compound; space group; case; method; avg. 1NN radial relaxation around the defect (+ outward, − inward) [angstrom]; maximum host-atom displacement Δr_max [angstrom]
SnSi9; Cm; neutral Sn-on-Si antisite (site 9 of 9), 30-atom cell; DFT-r2SCAN; 0.168; 0.170
tetragonal HfGeZr₂S₈; P4̄2m; neutral S vacancy (V_S) (3-fold site), supercell of 24 atoms; DFT-PBE; 0.093; 1.046
cubic FeMn; Pm3̄m; neutral Fe vacancy (V_Fe), supercell of 32 atoms; DFT-PBEsol; -0.075; 0.075
SrHfMoO6; F-43m; neutral Sr vacancy, 36-atom cell; DFT-PBE; 0.091; 0.111
trigonal Ge₆Si₅C; P3m1; neutral Si vacancy (V_Si) (site 5 of 5), supercell of 36 atoms; DFT-PBEsol; -0.431; 0.501
rhombohedral MgCdTe₂; R3m; neutral Mg-on-Cd antisite defect (Mg_Cd), supercell of 28 atoms; DFT-PBEsol; -0.022; 0.024
orthorhombic SnGe₂SiO₈; Pmmm; neutral Ge vacancy (V_Ge) (site 2 of 2), supercell of 36 atoms; DFT-PBE; 0.099; 0.117
ZrTiN2; R-3m; neutral Ti vacancy, 32-atom cell; DFT-PBEsol; 0.091; 0.103
monoclinic Pt₅Ni₃Ge₂Si₆; Pm; neutral Ni vacancy (V_Ni) (site 2 of 3), supercell of 32 atoms; DFT-PBE; -0.053; 0.298
monoclinic Pb₄S₂SeTe; P2/m; neutral Pb vacancy (V_Pb) (next to 3 S, 1 Se and 2 Te), supercell of 32 atoms; DFT-PBE; 0.027; 0.184
orthorhombic Ag₆SnSb; Pmm2; neutral Ag vacancy (V_Ag) (site 4 of 4), supercell of 32 atoms; DFT-PBE; -0.042; 0.091
monoclinic Ga₅PAs₂Sb₂; Cm; neutral As-on-Sb antisite defect (As_Sb) (site 1 of 2), supercell of 30 atoms; DFT-PBEsol; -0.142; 0.148
cubic Al₄AsP₃; P4̄3m; neutral Al-on-P antisite defect (Al_P), supercell of 32 atoms; DFT-PBEsol; 0.158; 0.221
monoclinic BiSb₃Te₆; Cm; neutral Sb vacancy (V_Sb) (site 1 of 3), supercell of 30 atoms; PBE+D3(BJ); -0.064; 0.149
trigonal WMoN₂; P3m1; neutral Mo vacancy (V_Mo) (site 1 of 2), supercell of 32 atoms; DFT (LDA); 0.020; 0.164
rhombohedral Al4C3; R-3m; neutral Al vacancy (site 2 of 2), 28-atom cell; DFT (LDA); 0.158; 0.296
rhombohedral Zn₂SnGeO₆; R3; neutral Sn-on-Ge antisite defect (Sn_Ge), supercell of 40 atoms; DFT-PBE; 0.115; 0.136
orthorhombic ZrTaC₂; Pmm2; neutral Ta-on-Zr antisite defect (Ta_Zr) (site 1 of 3), supercell of 24 atoms; DFT-PBEsol; -0.040; 0.049
tetragonal Hf₂Pd; I4/mmm; neutral Hf vacancy (V_Hf), supercell of 27 atoms; DFT-r2SCAN; 0.019; 0.185
monoclinic K₆Si₂O₇; P2₁/c; neutral O vacancy (V_O) (site 4 of 4), supercell of 30 atoms; DFT-r2SCAN; -0.121; 0.124
tetragonal LaRu₂Si₂; I4/mmm; neutral Si vacancy (V_Si), supercell of 25 atoms; DFT-PBEsol; -0.059; 0.084
cubic germanium; Ia3̄; neutral monovacancy (V_Ge), supercell of 32 atoms; DFT-r2SCAN; -0.406; 1.175
Pd2Si; I4/mmm; neutral Si-on-Pd antisite, under +1.5% of biaxial strain in the (001) plane, 24-atom cell; DFT-PBEsol; -0.003; 0.052
trigonal SnGe₂SeTe₂; P3m1; neutral Ge-on-Se antisite defect (Ge_Se), supercell of 24 atoms; DFT-r2SCAN; -0.117; 0.143